GGA-PBEsol predicts that the (100) surface of UPTe (I4/mmm) (6.0 Å film) has a mean density of states in a window of roughly ±0.2 eV centred on E_F of 2.145 states/eV per atom, a spin polarisation in the vicinity of the Fermi level of 94.91 % and a maximum local spin moment of 1.855 μ_B.